| formula | space group | theory | result |
|---|---|---|---|
| SnYSrSb3 | P3m1, trigonal | r²SCAN | decomposition energy (negative if stable) 38 meV/atom; atomisation energy per atom 3.64 eV atom⁻¹; DOS at the Fermi level 0.21 per eV per atom |
| CoTi2Te5 | P-3m1 | r2SCAN+rVV10 | decomposition energy (negative if stable) 20 meV/atom |